Ge by vdW-DF-cx → DOS within ~0.2 eV of EF 0.023 states/eV per atom
MnCoNi6 (P4/mmm), (001) biaxial strain, ε = +0.8% by PBEsol → a 3.514 Å, c-axis length 6.941 Å, density 9.027 g/cm^3, mean NN distance 2.452 Å, shortest Co–neighbor distance in the first coordination shell 2.441 Å, maximum first-shell Co–neighbour separation r_max 2.485 Å